Simulation summary

Calculations on W on the Hf site in HfZrO4 (hafnium zirconate) (Pc) (polar orthorhombic phase, Hf and Zr in alternate (001) planes, charge 0, spin 1, about C1 symmetry, nucleus: W with 7 O at 2.03 to 2.26 Å, part of the defect and with the most spin) with DFT-HSE06 (remark: transition-metal guests' couplings missed their lab check; much of the isotropic part may be the PAW potential's error; the PAW potential made test molecules' isotropic parts too large; the orbital term is left out, and may be large; the isotropic part lacks core polarization; in a test radical the isotropic part was over 25% off the all-electron value) yield an A_iso(¹⁸³W) of -182 MHz.
With harmonic transition-state theory on rev-vdW-DF2, we obtain for the reaction Ir(CH2CHCH)* → Ir* + CH2CHCH* on Si-terminated IrSi(011) (axes b < a < c) precovered with 15.3 Si per nm² (1.57 nm² cell) (remark: this method missed its lab check on clean surfaces' barriers; the surface itself rearranges; an adsorbed state may be short-lived; the layer is metastable; the barrier may be too low, as DFT didn't follow the whole path; may be too fast, as any rise to the separated fragments isn't counted) a lg(k_rev/s⁻¹) at 300 °C, site-normalised, unit coverages of 3.8.
Calculations on the aqueous oxidation of the Si-C bond in Si(OH)2F-CH2SiH3, a cluster model of SiC or SiCO, by H2O2 (microsolvated by 3 additional H2O, c(etchant) = 1 mol/L, oxidation in multiple steps) with PBE0-D3(BJ)/SMD//B3LYP-D4 (remark: this method missed its lab check) yield a Gibbs free energy of activation ΔG‡ at 25 °C for the greatest climb from the reactants or any previously reached minimum of 128.8 kJ/mol and a log10 of the pseudo-first-order Eyring rate constant per bond in s⁻¹ at 25 °C and 1 mol/L etchant of -9.8.
With r2SCAN+rVV10, we obtain for initially bare Mo(100), after adsorbing 7.6 H per nm² (0.79 nm² cell) (remark: r2SCAN+rVV10's magnetism here may be an artefact) a pre-modification mean Bader charge of surface Mo that becomes bonded to 1 added H of -0.10 e, an avg. Bader partial charge, surface Mo carrying 1 added H, after modification of 0.16 e, a mean d(Mo–Mo) of intact back bonds, pre-modification, surface Mo receiving 1 added H of 2.713 angstrom and a mean Mo–Mo back-bond length after modification, intact back bonds of surface Mo bonded to 1 added H of 2.798 angstrom.